First-principles data

(100) ordered Mg₀.₅Zn₀.₅F₂ surface (Cmmm), t_film = 6.7 Å
functional: PBE
surface energy: 0.4 J m-2